[DFT (PBEsol)] hafnium nitride iodide (HfNI), isolated sheet, biaxial strain ε∥ = -2%: mean NN distance = 2.421 Å, vertical height h between the lowest and highest atoms = 6.989 Å, shortest I–neighbor distance in the first coordination shell = 3.027 Å, longest I–neighbour distance in the first coordination sphere = 3.598 Å
[r2SCAN meta-GGA] ordered MoS1.5Se0.5, isolated sheet, fixed Ge2S3Se cell: mean NN distance = 2.456 Å, vertical height h between the lowest and highest atoms = 3.283 Å, mean distance d_avg of the 6 nearest atoms from the Mo site = 2.504 Å
[DFT (PBEsol)] monoclinic Mn2GeMoO7 (Cm, No. 8), -3% biaxial strain parallel to (001), zero out-of-plane strain: mean NN distance = 1.806 Å, shortest Ge–neighbor distance in the first coordination shell = 1.739 Å, longest Ge–neighbour distance in the first coordination sphere = 1.770 Å
[DFT (PBE)] tetragonal ordered Cd0.2Zn0.8Se (I-4m2, No. 119), +1.6% uniaxial deformation along [110], cell otherwise fixed: mean NN distance = 2.521 Å, shortest Cd–neighbor distance in the first coordination shell = 2.672 Å, longest Cd–neighbour distance in the first coordination sphere = 2.672 Å
[DFT (PBEsol)] monoclinic HfMoO5 (Pm, No. 6), +1.5% biaxial strain parallel to (001), zero out-of-plane strain: mean NN distance = 1.885 Å, shortest O–neighbor distance in the first coordination shell = 1.773 Å, longest O–neighbour distance in the first coordination sphere = 2.182 Å
[DFT (PBEsol)] orthorhombic ZrMo2NbN4 (Cmmm, No. 65), fixed ZrTi2NbN4 cell: mean NN distance = 2.158 Å, mean distance d_avg of the 6 nearest atoms from the Mo site = 2.175 Å
[DFT (PBEsol)] rhombohedral Li2CdSnSi2 (R3m, No. 160), fixed Li2CdSnGe2 cell: mean NN distance = 2.646 Å, mean distance d_avg of the 8 nearest atoms from the Si site = 2.728 Å
[rev-vdW-DF2] CdS (P3221), on the lattice of HgS: mean NN distance = 2.625 Å, mean distance d_avg of the 2 nearest atoms from the Cd site = 2.625 Å
[r²SCAN+D3(BJ)] monoclinic Cd2SnZnO4 (Pm, No. 6), +2.4% biaxial strain parallel to (001), zero out-of-plane strain: mean NN distance = 2.075 Å, shortest Zn–neighbor distance in the first coordination shell = 1.956 Å, longest Zn–neighbour distance in the first coordination sphere = 2.062 Å
[DFT (PBEsol)] trigonal PdFe2Co (P3m1, No. 156), fixed MnFe2Co cell (remark: doubtful): mean NN distance = 2.307 Å, mean distance d_avg of the 12 nearest atoms from the Pd site = 2.473 Å
[DFT (PBE)] tetragonal SrPbZr2O6 (I4mm, No. 107), fixed SrPbTi2O6 cell: mean NN distance = 2.087 Å, mean distance d_avg of the 5 nearest atoms from the Zr site = 1.986 Å
[DFT (PBEsol)] monoclinic Si2CGe (Cm, No. 8), +2% biaxial strain parallel to (010), zero out-of-plane strain: mean NN distance = 2.065 Å, shortest Ge–neighbor distance in the first coordination shell = 2.296 Å, longest Ge–neighbour distance in the first coordination sphere = 2.445 Å
[DFT (PBE)] GeBiInTe4, sheet, +2.4% uniaxial strain along a shortest lattice vector: mean NN distance = 2.921 Å, vertical height h between the lowest and highest atoms = 10.98 Å, shortest Ge–neighbor distance in the first coordination shell = 2.837 Å, longest Ge–neighbour distance in the first coordination sphere = 2.874 Å, transverse in-plane strain ε_trans = -0.672 %
[DFT (PBEsol)] orthorhombic TiSn3O8 (Pmmm, No. 47), fixed HfSn3O8 cell: mean NN distance = 2.166 Å, mean distance d_avg of the 8 nearest atoms from the Ti site = 2.151 Å
[r2SCAN meta-GGA] stannite Cu2ZnGeTe4, +1% biaxial strain parallel to (001), zero out-of-plane strain: mean NN distance = 2.597 Å, shortest Zn–neighbor distance in the first coordination shell = 2.688 Å, longest Zn–neighbour distance in the first coordination sphere = 2.688 Å
[DFT (PBE)] tetragonal Li2PbGa (P4/mmm, No. 123), fixed Li2PbSn cell: mean NN distance = 3.039 Å, mean distance d_avg of the 8 nearest atoms from the Ga site = 3.039 Å
[DFT (PBEsol)] K2TaNbO6 (P4/mmm), +1% biaxial strain in the (110) plane, other dimensions held: mean NN distance = 2.169 Å, shortest K–neighbor distance in the first coordination shell = 2.820 Å, longest K–neighbour distance in the first coordination sphere = 2.848 Å
[DFT (PBE)] orthorhombic CsKPdBr4 (Pmmm, No. 47), under +2.25% shear between [100] and [010]: mean NN distance = 2.794 Å, shortest K–neighbor distance in the first coordination shell = 3.480 Å, longest K–neighbour distance in the first coordination sphere = 3.559 Å
[DFT (PBE)] tetragonal Pt4CuAl10 (I4/mmm, No. 139), +2.4% uniaxial deformation along [110], cell otherwise fixed: mean NN distance = 2.577 Å, shortest Pt–neighbor distance in the first coordination shell = 2.582 Å, longest Pt–neighbour distance in the first coordination sphere = 2.595 Å
[DFT (PBE)] monoclinic ordered Ge0.75Si0.25O2 (P2, No. 3), +4.5% uniaxial deformation along [100], cell otherwise fixed: mean NN distance = 1.862 Å, shortest Si–neighbor distance in the first coordination shell = 1.812 Å, longest Si–neighbour distance in the first coordination sphere = 1.885 Å
[DFT (PBEsol)] α-germanium(IV) nitride, +2% biaxial strain parallel to (10-10), zero out-of-plane strain: mean NN distance = 1.856 Å, shortest N–neighbor distance in the first coordination shell = 1.850 Å, longest N–neighbour distance in the first coordination sphere = 1.878 Å
[DFT (PBE)] Y2Cl3 (C2/m), +3.6% biaxial strain in the (001) plane, other dimensions held: mean NN distance = 2.749 Å, shortest Cl–neighbor distance in the first coordination shell = 2.711 Å, longest Cl–neighbour distance in the first coordination sphere = 2.848 Å
[DFT (PBE)] hexagonal CrTi6C4Al (P-6m2, No. 187), +1% biaxial strain parallel to (0001), zero out-of-plane strain: mean NN distance = 2.239 Å, shortest Cr–neighbor distance in the first coordination shell = 2.826 Å, longest Cr–neighbour distance in the first coordination sphere = 3.089 Å
[DFT (PBE)] orthorhombic MgCuF4 (Cmmm, No. 65), fixed MgMnF4 cell: mean NN distance = 2.065 Å, mean distance d_avg of the 6 nearest atoms from the Cu site = 2.093 Å
[DFT (PBE)] EuBi2O4Br (P4/mmm), +2.4% biaxial strain in the (001) plane, other dimensions held: mean NN distance = 2.476 Å, shortest Bi–neighbor distance in the first coordination shell = 2.287 Å, longest Bi–neighbour distance in the first coordination sphere = 2.287 Å
[r2SCAN meta-GGA] orthorhombic Ta6NbC7 (Immm, No. 71), +2% biaxial strain parallel to (010), zero out-of-plane strain: mean NN distance = 2.235 Å, shortest Ta–neighbor distance in the first coordination shell = 2.235 Å, longest Ta–neighbour distance in the first coordination sphere = 2.286 Å
[PBE+D3(BJ)] Mn4SeTe3 (P4mm), on the lattice of Fe4SeTe3: mean NN distance = 2.478 Å, mean distance d_avg of the 8 nearest atoms from the Mn site = 2.517 Å
[DFT (PBE)] rhombohedral KLaTe2 (R-3m, No. 166), +3% uniaxial deformation along [1-100], cell otherwise fixed: mean NN distance = 3.351 Å, shortest K–neighbor distance in the first coordination shell = 3.618 Å, longest K–neighbour distance in the first coordination sphere = 3.682 Å
[DFT (PBEsol)] trigonal GeTiCSn (P3m1, No. 156), fixed GeSiCSn cell: mean NN distance = 2.139 Å, mean distance between the Ti site and its first-shell neighbors = 1.963 Å
[rev-vdW-DF2] Pb2ZnO3 (P4mm), on the lattice of Sn2ZnO3: mean NN distance = 2.150 Å, mean distance d_avg of the 4 nearest atoms from the Pb site = 2.313 Å
[DFT (PBE)] Ge2MoCrTe6, isolated sheet, biaxial strain ε∥ = -1%: mean NN distance = 2.621 Å, vertical height h between the lowest and highest atoms = 3.539 Å, shortest Ge–neighbor distance in the first coordination shell = 2.417 Å, longest Ge–neighbour distance in the first coordination sphere = 2.625 Å
[DFT (PBEsol)] ZrTiS2Se2, sheet, +2% uniaxial strain along a shortest lattice vector, other dimensions held: mean NN distance = 2.490 Å, vertical height h between the lowest and highest atoms = 3.014 Å, shortest S–neighbor distance in the first coordination shell = 2.426 Å, longest S–neighbour distance in the first coordination sphere = 2.519 Å